DFT results

We ran r²SCAN with half a core hole on an O atom (neighbours Ga at 1.90 Å (which has 4 O), In at 2.22 Å (6 O), In at 2.32 Å (6 O)) in amorphous In-Ga-Zn-O (In:Ga:Zn = 3:1:1) (defect-free, quenched sample 4, 1 eV broadening, energy scale calibrated to ZnO's measured peak) (remark: not checked against measurements; a learned potential made the glass) and found that its cross section at the 1st of 3 maxima in the O K-edge NEXAFS spectrum is 1.36 Mb, its O K-edge absorption cross section at the 2nd of 3 peaks is 1.01 Mb and its O K-edge NEXAFS cross section at the 3rd of 3 maxima is 0.50 Mb.